Computed values

With PBE, we obtain for PtNi2 (I4/mmm) (+1.6% uniaxial strain along [110], other dimensions held) an electronic DOS in a window of about ±0.2 eV centered on the Fermi energy of 1.589 states/eV per atom, an average electron speed at the Fermi level of 2.809 10⁵ m/s, a near-E_F spin polarization of -70.69 %, a maximum local spin moment of 0.717 Bohr magnetons, an E(ε) − E(0) of 2.888 meV per atom and an applied uniaxial stress (σ > 0 for tension) of 4.729 GPa.